First-principles data

| compound | system | theory | remark | coating-induced work function change Δφ from the vacuum level shift under flat-band conditions [eV] |
|---|---|---|---|---|
| clean (0001) facet of α-phase Al₂O₃ | ordered monolayer of the carboxylic acid C12H22O2 (R-COOH → RCOO* + H*, R = undec-10-enyl, H* on a surface anion), grafting density 5.11 molecules/nm², 1 per simulation cell | rev-vdW-DF2 | this kind of calculation missed its lab check; such changes were mostly too negative | -0.04 |